Simulation summary

Compound, Symmetry, Case, Functional, Remark, Result
Nb6CoRh, Pm-3, -, PBEsol, -, cell volume per atom 16.2 A^3/atom
ordered Ta0.5Nb0.5N, P-3m1, under biaxial strain of +1.5% in the (11-20) plane, r2SCAN+rVV10, doubtful, average Fermi velocity 4.638 10⁵ m/s
Ge2Ga2S5, P-3m1, under biaxial strain of -2.4% in the (0001) plane, r2SCAN+rVV10, -, a-axis lattice constant 3.543 Å; c-axis lattice parameter 15.28 Å; ρ 4.449 g/cm³; average nearest-neighbour interatomic distance 2.482 Å; shortest center-to-vertex distance in the S coordination polyhedron 2.335 Å; largest S–ligand distance in the first coordination shell 2.665 Å
GaB2NP2, P3m1, -, PBEsol, -, transverse elastic wave velocity in the polycrystal 5.766 km/s; Θ_D (elastic) 834.2 K